crystal & system & functional & remark & result \\
\hline
C(CHCH)CHCHCHCH ring adsorbed on Ir(111) & - & optB88-vdW//rev-vdW-DF2 & the same calculation in rev-vdW-DF2 missed its lab check & formation energy with CH$_{4}$(g) and H$_{2}$(g) as reference states 5.79 eV \\
H interstitial near the amorphous HfO$_{2}$/amorphous Al$_{2}$O$_{3}$ interface & z = 0.3 Å into a-Al$_{2}$O$_{3}$ (z = 0 at interface 2), nearest bonded atoms 1 O at q = +1 and 2 Hf at q = -1, ε$_{F}$ = ε$_{VBM}$ of a-HfO$_{2}$, μ set by molecular H$_{2}$ & HISS & one site in one model; not converged with the cell's size; not checked against measurements & ΔE$_{f}$, charge state -1 4.26 eV \\
incorporated water (one molecule, as H2O or two hydroxyls) in amorphous In-Ga-Zn-O with [In]:[Ga]:[Zn] = 1:3:6 & at a site beside a void where it rests at charge 0 as two hydroxyls, with O bonded to Zn at 2.01 Å, Zn at 2.22 Å, In at 2.28 Å, and O bonded to Ga at 2.06 Å, In at 2.17 Å, In at 2.20 Å, Fermi level at the conduction band minimum, against water vapour & HSE06 (relaxed in HSE06) & a learned potential made the glass; not checked against measurements, and a related check on crystals missed; without dispersion; one site in one model & ΔE$_{f}$ (charge 0) -0.73 eV \\
nitrogen substituting for oxygen in amorphous gallium zinc oxide with Ga:Zn = 2:1 & O site originally coordinated by two Ga (1.84, 1.88 Å) and one Zn (1.96 Å), Fermi level at the CBM, referenced to ½N$_{2}$ and ½O$_{2}$ & r2SCAN & a learned potential made the glass; not checked against measurements, and a related check on crystals missed; a single hole may be bound too weakly; one site in one model & ΔE$_{f}$ (charge 0) 4.74 eV \\